formula, space group, theory, mean density of states in a window of roughly ±0.2 eV centred on EF [states/eV per atom], ⟨vF⟩ [10⁵ m/s]
orthorhombic GaInAsN, Pmm2, BLYP, 0.241, 5.113